DFT results

| compound | symmetry | system | method | remark | result |
|---|---|---|---|---|---|
| Ag | #225 | free-standing 4.03 nm thick (111) film, 17 ML, T = 300 K, I ∥ [1-21] | PBEsol + non-self-consistent spin-orbit coupling on rescaled r²SCAN geometries | not checked against measurements | ballistic-limit G/W (chemical potential shift Δμ = -0.2 eV) 42.5 G₀/nm; ballistic-limit G/W (chemical potential shift Δμ = -0.1 eV) 43.3 G₀/nm; ballistic-limit G/W (chemical potential shift Δμ = +0.1 eV) 43.9 G₀/nm; ballistic-limit G/W (chemical potential shift Δμ = +0.2 eV) 44.0 G₀/nm |
| Al3Sc | #221 | free-standing 0.71 nm thick (111) film, 3-atomic-layer slab, ordered Cl adsorption on the top side at a coverage of 3.5 × 10¹⁴ atoms/cm², conduction along [1-21] at 300 K | PBEsol on rescaled r²SCAN geometries | not checked against measurements | ballistic-limit G/W (chemical potential shift Δμ = -0.2 eV) 3.18 G₀/nm; ballistic-limit G/W (chemical potential shift Δμ = -0.1 eV) 2.57 G₀/nm; ballistic-limit G/W (chemical potential shift Δμ = +0.1 eV) 3.41 G₀/nm; ballistic-limit G/W (chemical potential shift Δμ = +0.2 eV) 3.58 G₀/nm |
| CuAl2 | #140 | free-standing 1.98 nm thick (110) film, 19-atomic-layer slab, both surfaces Al-terminated, unrelaxed spacing of 0.77 Å to the subsurface Cu layer, T = 300 K, transport along [001] | PBEsol on rescaled r²SCAN geometries | not checked against measurements | ballistic-limit G/W 27.1 G₀/nm; Sharvin conductance per unit area 1.06 ×10¹⁵ S/m²; (G_bal/A)/(G_bal/A)_bulk 0.927; fraction of bulk conductivity at the same constant scattering time 0.819 |
| TiN | #225 | free-standing 0.42 nm thick (100) film, 2 ML, T = 300 K, I ∥ [011] | r2SCAN meta-GGA | not checked against measurements | ballistic-limit G/W 7.76 G₀/nm; Sharvin conductance per unit area 1.42 ×10¹⁵ S/m²; (G_bal/A)/(G_bal/A)_bulk 1.13; fraction of bulk conductivity at the same constant scattering time 0.963 |
| MoP | #187 | free-standing 3.02 nm thick (0001) film, 19 atomic layers thick, P-terminated top and bottom, current in the [1-100] direction at 300 K | RPBE on rescaled r²SCAN geometries | not checked against measurements | ballistic-limit G/W (chemical potential shift Δμ = -0.2 eV) 20.1 G₀/nm; ballistic-limit G/W (chemical potential shift Δμ = -0.1 eV) 20.1 G₀/nm; ballistic-limit G/W (chemical potential shift Δμ = +0.1 eV) 23.0 G₀/nm; ballistic-limit G/W (chemical potential shift Δμ = +0.2 eV) 21.7 G₀/nm |
| RuAl | #221 | free-standing 2.95 nm thick (110) film, 14 ML, T = 300 K, I ∥ [001] | r2SCAN meta-GGA | not checked against measurements; magnetic here, unlike the bulk, perhaps spuriously; functionals differ widely on its moments | ballistic-limit G/W (chemical potential shift Δμ = -0.2 eV) 47.5 G₀/nm; ballistic-limit G/W (chemical potential shift Δμ = -0.1 eV) 45.6 G₀/nm; ballistic-limit G/W (chemical potential shift Δμ = +0.1 eV) 41.9 G₀/nm; ballistic-limit G/W (chemical potential shift Δμ = +0.2 eV) 37.2 G₀/nm |
| Nb | #229 | free-standing 2.97 nm thick (111) film, 31 ML, T = 300 K, I ∥ [1-21] | PBEsol on rescaled r²SCAN geometries | not checked against measurements; a slightly lower magnetic state may exist | ballistic-limit G/W (chemical potential shift Δμ = -0.2 eV) 35.3 G₀/nm; ballistic-limit G/W (chemical potential shift Δμ = -0.1 eV) 30.7 G₀/nm; ballistic-limit G/W (chemical potential shift Δμ = +0.1 eV) 27.1 G₀/nm; ballistic-limit G/W (chemical potential shift Δμ = +0.2 eV) 26.5 G₀/nm |
| NiAl | #221 | free-standing 3 nm thick (100) film, 21 atomic layers thick, Al-terminated top and bottom, current in the [011] direction at 300 K | RPBE on rescaled r²SCAN geometries | not checked against measurements | ballistic-limit G/W (chemical potential shift Δμ = -0.2 eV) 39.2 G₀/nm; ballistic-limit G/W (chemical potential shift Δμ = -0.1 eV) 38.6 G₀/nm; ballistic-limit G/W (chemical potential shift Δμ = +0.1 eV) 39.1 G₀/nm; ballistic-limit G/W (chemical potential shift Δμ = +0.2 eV) 39.1 G₀/nm |
| MoSi2 | I4/mmm | free-standing 1.17 nm thick (001) film, 9 atomic layers, both faces Si-terminated and cut 1.29 Å above the next Mo layer, with 9.7 O atoms/nm² adsorbed in an ordered layer on the top face, 300 K, current along [110] | r2SCAN meta-GGA | not checked against measurements; partly reconstructed from the ideal cut | ballistic-limit G/W 3.39 G₀/nm; Sharvin conductance per unit area 0.224 ×10¹⁵ S/m²; (G_bal/A)/(G_bal/A)_bulk 1.99; fraction of bulk conductivity at the same constant scattering time 1.45; fraction of the adsorbate-free film's ballistic conductance along the same lattice direction 0.981 |
| Rh | Fm-3m | free-standing 0.27 nm thick (110) film, 2 atomic layers, 300 K, current along [001] | RPBE on rescaled r²SCAN geometries | not checked against measurements | ballistic-limit G/W 4.98 G₀/nm; Sharvin conductance per unit area 1.42 ×10¹⁵ S/m²; (G_bal/A)/(G_bal/A)_bulk 0.609; fraction of bulk conductivity at the same constant scattering time 0.321 |
| TaN | #187 | free-standing 0.72 nm thick (0001) film, 5-atomic-layer slab, Ta termination on both surfaces, ordered O overlayer adsorbed on the upper one at a coverage of 6.7 atoms/nm², 300 K, current ∥ [11-20] | RPBE on rescaled r²SCAN geometries | not checked against measurements; a slightly lower magnetic state may exist | ballistic-limit G/W (chemical potential shift Δμ = -0.2 eV) 8.28 G₀/nm; ballistic-limit G/W (chemical potential shift Δμ = -0.1 eV) 8.35 G₀/nm; ballistic-limit G/W (chemical potential shift Δμ = +0.1 eV) 6.46 G₀/nm; ballistic-limit G/W (chemical potential shift Δμ = +0.2 eV) 5.31 G₀/nm |
| Cu | Fm-3m | free-standing 1.14 nm thick (110) film, 9 atomic layers, 300 K, current along [001] | PBEsol on rescaled r²SCAN geometries | not checked against measurements | ballistic-limit G/W (chemical potential shift Δμ = -0.2 eV) 13.9 G₀/nm; ballistic-limit G/W (chemical potential shift Δμ = -0.1 eV) 14.1 G₀/nm; ballistic-limit G/W (chemical potential shift Δμ = +0.1 eV) 14.3 G₀/nm; ballistic-limit G/W (chemical potential shift Δμ = +0.2 eV) 14.5 G₀/nm |